First-principles data

monoclinic HfZrO₄(001) [ferroelectric hafnia (100)] with a ferroelectric orthorhombic ZrO₂(100) overlayer was studied in r²SCAN+rVV10, where its interface separation energy equals 3.73 J/m², its minimum distance across the interface d_min equals 2.13 Å and its dipole-induced potential shift at the interface equals -0.14 eV. Within dielectric-dependent PBE0, a-Hf₀.₇Ti₀.₃O₂ on a 4H-SiC substrate (remark: a learned potential made the glass) is found to have a calculated Eg of the dielectric of 5.290 eV. Within r²SCAN+rVV10, Cu₂HgGeS₄(110) with an InGaSb₂(100) [zincblende (110)] overlayer is found to have an interface separation energy of 0.87 J/m², a minimum distance across the interface d_min of 2.45 Å and a dipole-induced potential shift at the interface of -1.15 eV. I-4 Ni3P(110) on C2/m In2Ge2O7(110) was studied in r²SCAN+rVV10 with HSE06 band edges (remark: this method failed a lab check: a barrier's change between two metals on one substrate), where its electron barrier height equals 0.57 eV and its hole barrier height equals 3.30 eV.